[r2SCAN ΔSCF on r2SCAN+rVV10 geometries] bare, unpassivated NiSi(010) (space group No. 62, Pnma setting, b shortest), C atom (bonded to 2 C and 2 Co) of intact adsorbed dicobalt hexacarbonyl tert-butylacetylene, surface coverage 0.44 nm⁻² (remark: its lab check passed, but had no case like this; the thin slab distorts; the surface is metastable, as it has a lower form; partly dissociated, with a bond stretched by over 18%; a bond of the surface opens): C 1s binding energy (referenced to the Fermi level, calibrated to one measured line) = 283.45 eV
[r2SCAN+rVV10] non-crystalline InGaZnO4 with 6.9 surface OH per nm², reaction O-H* + Hf(NMe2)4 → O-Hf(NMe2)3* + HNMe2 (first ligand exchange), lateral cell area of 1.16 nm² (remark: this method missed its lab check on barriers; a barrierless path may exist; a higher saddle may lie on the way; a lower path may exist; one patch of a glass that a learned potential made; the path ends above the lowest product, and the step's own rise may be far lower): overall barrier height, largest energy difference between any state and a later, higher one, counting desorption = 1.00 eV
[r2SCAN+rVV10] perovskite CaTiO3 with 1 In for Ti and 1 Ta for Ti in 8 formula units, lowest arrangement found, stress-free, space group P1, pseudocubic axes a ≤ b ≤ c (remark: not checked against measurements; the cell is polar, so this may be a frozen ferroelectric's response; includes local shifts around the defects): polarization estimated from nominal ionic charges = 8.8 μC cm⁻²
[BEEF-vdW on rescaled rev-vdW-DF2 geometries] migration of the F atom from a deeper site toward the Al-terminated (100) surface of RuAl, surface coverage of 9.8 F atoms per nm², 7 per supercell, most weakly adsorbed atom going from its most favorable site no deeper than 2.15 Å to its most favorable surface site, the rest left on the surface (remark: not checked against measurements; the saddle leads to a state with another adatom moved; not the effective barrier, as the route passes a lower minimum that would trap the atom): transition-state energy relative to the initial state, excluding zero-point energy = 0.02 eV
[DFT-r2SCAN] anatase TiO2:Ge (I41/amd) with Ge_Ti on 6.25% of Ti sites, 1.8×10²¹ cm⁻³, regular array of uncharged dopant atoms, r2SCAN-optimized cell of the undoped host, site point group -42m (remark: not checked against measurements): ⟨dNN⟩ around Ge = 1.901 Å, shortest distance from Ge to an atom in its first coordination shell = 1.896 Å, maximum nearest-neighbour distance of Ge = 1.903 Å, displacement of the Ge atom from its ideal lattice site = 0.00 Å, average first-shell distance around the replaced atom in the undoped lattice = 1.951 Å
[PW6B95-D3(BJ)//ωB97X-D3(BJ)] the gas-phase oxidative addition NbHCp2 + H2O → NbH2Cp2(OH) (remark: the same calculation in ωB97M-V missed its lab check on activation energies): ΔH‡(298 K) relative to separated reactants on the singlet surface = 20.9 kJ mol⁻¹
[optB86b-vdW on r2SCAN geometries] TiSi (Pnma), Ge substituting for Ti, rich limits from the elemental reference phases or the onset of spontaneous vacancy formation, neglecting secondary compound phases (remark: not checked against measurements): Ge impurity formation energy in the Ti-rich limit, referenced to bulk Ge = 4.03 eV, Ge impurity formation energy in the Si-rich limit, referenced to bulk Ge = 2.49 eV
[rev-vdW-DF2] adsorbed AlH(CH3)2 splitting into adsorbed AlH(CH3) and adsorbed CH3 on the Al-terminated (110) facet of Al3Ta, precovered with 8.6 CH3 nm⁻², lateral cell area: 1.4 nm² (remark: this method missed its lab check on clean surfaces' barriers; an adsorbed state may be short-lived; the layer has a lower arrangement that the search missed; the surface itself rearranges; the layer rearranges into a higher form than its reference, and a lower one may exist; only an estimate, as no saddle converged; a reactant or product has no intact minimum): Ea from the adsorbed reactant = 0.57 eV